In4GaP5 (space group I-4) | DFT (PBEsol) | bulk modulus B: 70 GPa
Cu3AgCl4 (space group I-42m), -1.6% biaxial strain in the (001) plane | MACE-MPA-0+D3(BJ) (machine-learned potential) | strain-induced change in total energy: 0.604 meV atom⁻¹ | mean in-plane normal stress in the tension-positive convention: -0.295 GPa
KHCl2 (space group I4/mcm), on the lattice of KHBr2 | HISS | theoretical lowest direct band-gap energy E_dir: 7.004 eV
V2Al5Zn (space group Cmmm) | DFT (r2SCAN) | polycrystalline transverse sound velocity: 4.872 km s⁻¹ | ΘD (elastic): 657.6 K